Simulation summary

| crystal | space group | method | result |
|---|---|---|---|
| PtAuPdCu₃ | I4/mmm, no. 139 | PET-OMat-S (machine-learned potential) | arithmetic mean of the Voigt and Reuss shear moduli 44.52 GPa; polycrystalline Young's modulus (Hill) 122.3 GPa; frequency of the highest optical mode at Γ in the computed cell 217.8 1/cm; enthalpy of mixing ΔH_mix from the P4/mmm end members Pt₂PdCu₃ and Au₂PdCu₃ -9.397 meV per atom; Poisson's ratio (Voigt–Reuss–Hill average) 0.373; v_L (polycrystal) 4.032 km/s |
| CaRh₃Ge₂ | P6/mmm, no. 191 | r2SCAN | arithmetic mean of the Voigt and Reuss shear moduli 81.82 GPa; polycrystalline Young's modulus (Hill) 207.9 GPa; stiffness matrix element C11 233.6 GPa; stiffness matrix element C12 74.58 GPa; stiffness matrix element C13 112.7 GPa; stiffness matrix element C33 324.3 GPa |